Calculated properties

r2SCAN+U+rVV10 gives the thallium chromium bromide TlCrBr3 (Pm-3m, #221) a minimum Cr–Br interatomic distance of 2.60 Å and a minimum Tl–Br interatomic distance of 3.68 Å. r2SCAN+rVV10 gives Pb5GeCl12 (C2/m, #12) a minimum Ge–Cl interatomic distance of 2.71 Å and a minimum Pb–Cl interatomic distance of 2.88 Å. r2SCAN+rVV10 gives BaCaSiS4 (P21/m) a minimum Si–S interatomic distance of 2.10 Å, a minimum Ca–S interatomic distance of 2.83 Å and a minimum Ba–S interatomic distance of 3.09 Å. r2SCAN+rVV10 predicts that the thallium holmium yttrium selenide Tl2HoYSe4 (P2/m, #10) has a minimum Ho–Se interatomic distance of 2.85 Å, a minimum Y–Se interatomic distance of 2.87 Å and a minimum Tl–Se interatomic distance of 3.28 Å.